Crystal & Space group & Case & Theory & Remark & Defect formation energy [eV] \\
\hline
tetragonal Mg$_2$AgGa$_8$ & P4/mmm & neutral vacancy on the gallium sublattice (VGa) (site 2 of 3), 33-atom cell, chemical potentials of the pure elements & MS-PBEl & doubtful: it includes the strain energy of another functional's geometry & 0.68 \\